Computed values

[DFT (PBE)] ordered In0.75Al0.25Sb (Pmm2, No. 25): theoretical density = 5.113 g/cm³, average nearest-neighbor distance ⟨dNN⟩ = 2.786 angstrom, a-axis length = 4.619 angstrom, b-axis lattice constant = 9.253 angstrom, c lattice constant = 6.523 angstrom, average nearest-neighbor distance at the 4-coordinate Sb site = 2.830 angstrom
[r2SCAN meta-GGA] HfTaAlC (P63mc): theoretical density = 10.85 g/cm³, average nearest-neighbor distance ⟨dNN⟩ = 2.372 angstrom